DFT results

* half-Heusler LiAuSb: r²SCAN formation energy per atom -0.5 eV per atom
* KMn$_{4}$SbSe$_{3}$ in No. 107: r2SCAN+rVV10 formation energy per atom -0.8 eV per atom
* hafnium titanium sulfide (HfTi$_{2}$S$_{6}$) in No. 148: r²SCAN formation energy per atom -1.6 eV per atom
* platinum iodide (PtI$_{2}$) in No. 58: r2SCAN+D4 formation energy per atom -0.1 eV per atom; vs experimental value: PtI2 (phase not stated): formation enthalpy = -17 kJ/mol (298.15 K)
* lithium barium cadmium germanide (Li$_{2}$BaCd$_{2}$Ge$_{2}$) in No. 166: r²SCAN formation energy per atom -0.5 eV per atom
* Ti2Nb2CuGe in F222: r²SCAN formation energy per atom -0.3 eV per atom
* Ba$_{2}$Mg$_{2}$WSb$_{2}$O$_{12}$ in No. 12: r²SCAN formation energy per atom -2.5 eV per atom
* HfOBr2 in Imm2: r2SCAN+rVV10 formation energy per atom -2.3 eV per atom
* tin niobium sulfide (Sn$_{2}$NbS$_{2}$) in No. 160: r²SCAN formation energy per atom -0.7 eV per atom
* MgGaF5 in C2221: r2SCAN+rVV10 formation energy per atom -3.3 eV per atom
* NaIn2S3 in P-3m1: r2SCAN+rVV10 formation energy per atom -0.9 eV per atom
* thortveitite-type Mg2As2O7 in C2/m: r²SCAN formation energy per atom -2.0 eV per atom
* ThTeSeI$_{2}$ in No. 12: vdW-DF3-opt2 formation energy per atom -1.1 eV per atom
* titanium cadmium nitride (Ti$_{3}$CdN) in No. 221: GGA-PBEsol formation energy per atom -0.9 eV per atom
* orthorhombic perovskite ErAlO$_{3}$: r²SCAN formation energy per atom -3.7 eV per atom
* AlHS2 in Pmn21: r²SCAN formation energy per atom -0.8 eV per atom
* rubidium tungsten oxide (Rb$_{2}$WO$_{4}$) in No. 227: r²SCAN formation energy per atom -2.3 eV per atom
* CaPt4Si4 in I422: GGA-PBE formation energy per atom -0.7 eV per atom
* CsNbB$_{2}$O$_{6}$ in No. 31: r²SCAN formation energy per atom -2.7 eV per atom
* SrCa(TeO$_{3}$)$_{2}$ in No. 14: r²SCAN formation energy per atom -2.1 eV per atom
* fluorite-type CoF$_{2}$: r2SCAN+U formation energy per atom -2.3 eV per atom; vs experimental value: CoF2 (P42/mnm): formation enthalpy = -671.5 kJ/mol (298.15 K)
* CsRu4P2 in Cmmm: GGA-PBE formation energy per atom -0.3 eV per atom
* rubidium zirconium selenide (Rb$_{2}$Zr$_{3}$Se$_{5}$) in No. 164: r2SCAN+rVV10 formation energy per atom -1.5 eV per atom
* Ba(SeH)I in Pnma: r2SCAN+rVV10 formation energy per atom -1.4 eV per atom